First-principles data

Formula & Symmetry & System & Theory & Remark & Result \\
\hline
pair of neutral Li and Hf atoms in vacuum & - & lowest state found, classical two-body scattering using the repulsive portion of V(R), COM collision energy & scalar-relativistic LDA & not checked against measurements & momentum-transfer cross section (at 100 eV) 2.09 Å²; momentum-transfer cross section (at 300 eV) 1.12 Å²; momentum-transfer cross section (at 1000 eV) 0.506 Å²; momentum-transfer cross section (at 3000 eV) 0.214 Å² \\
amorphous gallium zinc oxide with an atomic Ga:Zn ratio of 5:1 & - & O atom (bonded to 3 Ga; 2.51 Å from the defect) at interstitial H (charge -1; as a hydroxyl; nearest metals Zn at 2.4 Å, Ga at 2.4 Å, Ga at 2.9 Å, Ga at 3.1 Å and Ga at 3.6 Å) & r2SCAN & not checked against measurements; a learned potential made the glass; metals trap two of the electrons, and in HSE06 such forms are almost never as stable as charge +1; includes a lasting rearrangement of the glass; without the cell's charged background, about 0.2 eV higher per unit of positive charge; with the core hole its sign may differ & initial-state O 1s binding-energy shift (relative to its element's mean in the defect-free film) -0.03 eV; initial-state O 1s binding-energy shift (relative to the same atom without the defect) 0.54 eV \\
bare Pt(111) surface & - & reaction MoCl5 → MoCl4* + Cl* at a full inhibitor layer of acetylacetone (enol) (bound by Hacac → C5H7O2* + ½ H2; 2.4 per nm²), 1.67 nm² slab cell, gas phase at 10 Pa & transition-state theory on optB88-vdW//r²SCAN+rVV10 & not checked against measurements; a higher saddle may lie on the way; a surface atom is drawn up, over an unknown barrier; an unconfirmed saddle; the inhibitors move aside, over an unknown barrier; the product can fall back, so it assumes a further step that takes 1 s; with estimated vibrations & log10 of the net rate per site in s⁻¹, ignoring competing reactions (250 °C) -18.9; log10 of the net rate per site in s⁻¹, ignoring competing reactions (400 °C) -17.7; log10 of the net rate per site in s⁻¹, ignoring competing reactions (550 °C) -17.0 \\
La3Pt4Zn4 & #71 & r²SCAN geometry, a < b < c setting & HSE06 + Boltzmann transport with a constant relaxation time & the same calculation in r2SCAN missed its lab check on Hall coefficients for a constant mean free path; the mean Hall coefficient's sign depends on the scattering that is assumed; so anisotropic that a polycrystal's value can lie far from the mean & ordinary weak-field Hall coefficient at 295 K (negative if electron-like) (field along a) 5.95 ×10⁻¹⁰ m³/C; ordinary weak-field Hall coefficient at 295 K (negative if electron-like) (field along b) -0.387 ×10⁻¹⁰ m³/C; ordinary weak-field Hall coefficient at 295 K (negative if electron-like) (field along c) -0.129 ×10⁻¹⁰ m³/C; ordinary weak-field Hall coefficient at 295 K (negative if electron-like) (averaged over directions) 1.81 ×10⁻¹⁰ m³/C \\